DFT results

[HSE12s] LuSn₂, thin film exposing the (001) face, about 8 Å thick: calculated band gap = 0.00 eV
[HSE12] Y2CoSi2 (C2/m), (010) surface, 4.1 Å film: calculated band gap = 0.00 eV